First-principles data

[rev-vdW-DF2//r2SCAN+rVV10] (110) surface of molybdenum carrying 8.0 F per nm² on the terrace, etch step *MoF5 + *F → MoF6(g) (the Mo is an adatom, and takes F from the terrace), A = 1.12 nm² per surface cell (remark: not checked against measurements; a higher saddle may lie on the way; a lower path may exist; the product is barely a minimum; the saddle may be that of another motion): Ea,rev (from the adsorbed products) = 0.01 eV